When a Zn atom (bonded to 4 O at 1.92 to 2.03 Å) (the lower in coupling of 2 such) in amorphous InGaZnO4 of low density (5.53 g/cm³) (defect-free, quenched sample 2) is calculated with r²SCAN with semicore states (remark: such values missed their lab check; a learned potential made the glass), the ⁶⁷Zn NMR quadrupolar coupling parameter C_Q is -15.6 MHz.
We ran ωB97M-V//ωB97X-D3(BJ) on gaseous SiF3I (name: trifluoroiodosilane) (remark: not checked against measurements) and found that its EA_ad is 0.73 eV and its anion VDE is 2.66 eV.
We ran transition-state theory on HSE06-D3(BJ)//r²SCAN+rVV10 with a CCSD(T) cluster correction on the reaction SiH3CH3(g) → SiH2CH3* + H* (dissociative adsorption) at two bonded surface atoms (bare Ge and bare Ge) on otherwise H-covered Si(110) (1.25 nm² cell) (remark: r2SCAN+rVV10 missed its lab check on barriers) and found that its log10 of the surface reaction rate constant in s⁻¹, starting from the adsorbed state, at 800 °C is 8.3 and its log10 of the surface reaction rate constant in s⁻¹, starting from the adsorbed state, at 1000 °C is 8.9.
When a B_Si-S_O pair in alpha-quartz SiO2 (q = -1) is calculated with r2SCAN (remark: such values missed their lab check; the frozen core may make Si's shifts 10 to 20% too large), the Si 2p binding energy shift relative to defect-free bulk in the initial-state approximation (single atom 2.7 Å from the defect centre) is -1.19 eV, the Si 2p binding energy shift relative to defect-free bulk in the initial-state approximation (single atom 3.1 Å from the defect centre) is -1.00 eV, the Si 2p binding energy shift relative to defect-free bulk in the initial-state approximation (single atom 3.3 Å from the defect centre) is -1.05 eV, the Si 2p binding energy shift relative to defect-free bulk in the initial-state approximation (single atom 3.4 Å from the defect centre) is -1.04 eV and the Si 2p binding energy shift relative to defect-free bulk in the initial-state approximation (single atom 3.9 Å from the defect centre) is -0.67 eV.
When the reaction Ru(cymene)(chd)* → Ru(cyclo[CH2CHCHCHCHCH])(cymene)* + H* on Ru(0001) precovered with 5.7 NH per nm² (1.59 nm² cell, chd: 1,3-cyclohexadiene, cymene: p-cymene) is calculated with optB88-vdW//rev-vdW-DF2 (remark: the same calculation in rev-vdW-DF2 missed its lab check on clean surfaces' barriers; it binds differently on the clean surface), the coverage-induced shift of the transition-state energy from its clean-surface value, both relative to the gas phase is 0.66 eV.
When CH2CH* dissociation to C2H2* + H* on the HfN(100) surface exposing both Hf and N is calculated with optB88-vdW//rev-vdW-DF2 (remark: the same calculation in rev-vdW-DF2 missed its lab check; the program warned about an electronic state), the forward activation barrier from the adsorbed reactant is 0.97 eV.
We ran r2SCAN on Ag-doped Σ11 (113)[1-10] symmetric tilt grain boundary in fcc Cu (1 solute atom per 0.85 nm²) (remark: not checked against measurements) and found that its surface segregation energy from a substitutional site in bulk Cu, solute at its most stable site on either fracture surface (negative if bound) is -0.76 eV.
When an O atom (bonded to 3 In; 3.77 Å from the defect) at an O vacancy (charge +2; the missing O was bonded to 4 In; nearest metals In at 2.3 Å, In at 2.3 Å, In at 2.3 Å, In at 2.5 Å and In at 3.3 Å) in amorphous In-Zn mixed oxide with a molar In-to-Zn ratio of 1:1 is calculated with HSE06 on r²SCAN geometries (remark: such values missed their lab check; a learned potential made the glass; the structure isn't a minimum in HSE06; includes a lasting rearrangement of the glass), the C_Q (e²qQ/h) of ¹⁷O is 5.19 MHz.
When an O atom (bonded to 2 In and 2 Zn; 3.10 Å from the defect) at interstitial H (charge -1; as H on metal; nearest metals Zn at 1.6 Å, Zn at 1.7 Å, In at 2.6 Å, In at 2.7 Å and In at 3.5 Å) in a-InGaZnO (In:Ga:Zn = 3:1:1) is calculated with r2SCAN (remark: not checked against measurements; a learned potential made the glass; usually not the lowest form at this charge; includes a lasting rearrangement of the glass; without the cell's charged background, about 0.2 eV higher per unit of positive charge; with the core hole its sign may differ), the initial-state ΔBE(O 1s) vs. the O mean in the defect-free film is 0.26 eV and the O 1s BE shift (initial state only, same atom, defective minus pristine) is -0.04 eV.
When CH3CHCH2* dissociation to CH3CHCH* + H* on the CoSi(100) surface exposing both Co and Si is calculated with harmonic transition-state theory on rev-vdW-DF2 (remark: this method missed its lab check on barriers), the log10 of the forward rate coefficient in s⁻¹ at 200 °C is 3.2, the log10 of the forward rate coefficient in s⁻¹ at 300 °C is 4.8, the log10 of the forward rate coefficient in s⁻¹ at 400 °C is 6.0, the log10(k_rev/s⁻¹) at 300 °C, per site at unit coverages is 5.2 and the log₁₀ of the surface reaction probability per collision from the gas phase at 300 °C is -1.5.
When the reaction Mo((CH3)3CN)2Cl2* + AlH3* → Mo((CH3)3CN)2Cl* + AlH3Cl* on Mo(110) is calculated with harmonic transition-state theory on r²SCAN+rVV10//rev-vdW-DF2 (remark: the same calculation in rev-vdW-DF2 missed its lab check on barriers; a lower path, on which other bonds change too, may exist; the barrier may be far too high, as the path may not begin at the reactant's lowest pose), the common logarithm of the rate constant of the forward reaction in s⁻¹ per site, at 200 °C and unit coverages is 3.8, the common logarithm of the rate constant of the forward reaction in s⁻¹ per site, at 300 °C and unit coverages is 5.2 and the common logarithm of the rate constant of the forward reaction in s⁻¹ per site, at 400 °C and unit coverages is 6.2.
When Rh_Si in 4H-SiC (Wyckoff 2b site, 4-fold coordinated by C, mean neighbour distance 1.89 Å) is calculated with HSE06, the d_min(Rh–C), q = -2 is 2.07 Å and the off-center distance of the Rh dopant, charge state -2 is 0.01 Å.